DFT results

According to DFT (r2SCAN), a (101)-oriented surface of tetragonal Zn5Zr4Ca (No. 123) (9.9 Å thick) has a mean nearest-neighbor separation of 2.840 Å, a geometric slab thickness excluding atomic radii of 9.190 Å and a shortest interatomic distance of 2.741 Å.
According to DFT (r2SCAN), a (110) film of Sr3Pd2Ge4 (about 8 Å thick (on the ordered crystal's own axes)) has an electron work function of 3.35 eV.
At the EAM (force field) level, the (100) surface of TiWCu (P4/nmm) (4.7 Å film) shows a surface energy γ of 2.10 J m-2.
At the DFT (PBEsol) level, an aluminum-for-silicon substitution in monoclinic Hg4SiSe6 (No. 9) (site fraction 1/4) shows a substitutional energy of 0.19 eV.